{"formula": "S substituting for Sc at the Σ3 (112)[1-10] symmetric tilt grain boundary in L12 Al3Sc", "case": "0.61 solute atoms per nm²", "xc": "r²SCAN", "remark": "not checked against measurements", "ΔE_seg, most stable site, referenced to the like site in bulk Al₃Sc (negative for binding) [eV]": -1.98}